First-principles data

DFT-HSE06 predicts that the Te(Hg)⁰ defect (next to 2 Se and 2 Te) in monoclinic Zn₄Hg₂SeTe₅ (space group No. 8) (36-atom supercell, referenced to the pure elements) (remark: doubtful: it includes the strain energy of another functional's geometry) has an energy of formation of 2.0 eV. DFT-PBEsol gives triclinic Rh₃LaMg₉ (space group No. 2) a DOS within ~0.4 eV of EF of 0.655 states/eV per atom. DFT-r2SCAN gives monoclinic Cr₂NbTaHf₂N₆ (space group No. 5) (remark: doubtful) a mean atomic volume of 11 Å³/atom. r²SCAN+D3(BJ) predicts that the Sn(As) defect in orthorhombic Ga₄P₂AsSb (space group No. 17) (site fraction 1/4) has a calculated energy gap between occupied and unoccupied states of 0.000 eV. DFT-r2SCAN gives the V(Ga)⁰ defect in tetragonal Ga₂BAs₃ (space group No. 119) (54-atom supercell, referenced to the pure elements) (remark: doubtful) an energy of formation of 2.4 eV. DFT-r2SCAN predicts that the Ga(Mg) defect in cubic ZnAg₂Mg (space group No. 225) (site fraction 1/8) has a DOS within ~0.4 eV of EF of 0.252 states/eV per atom. DFT-HSE06 predicts that Zn2SnGeN4 (space group Pmn21) has a threshold energy for strong absorption (10 per micrometer) of 3.356 eV, an optical reflectivity at a wavelength of 589 nm of 19.32 %, a real refractive index (589 nm) of 2.567, a k at 589 nm of 0.051, a real refractive index (193 nm) of 2.861 and a k at 193 nm of 1.041. DFT-PBEsol predicts that Cd substituting for Pd in PdAu4Al (space group Amm2) (1 in 6) has a DOS within ~0.4 eV of EF of 0.342 states/eV per atom.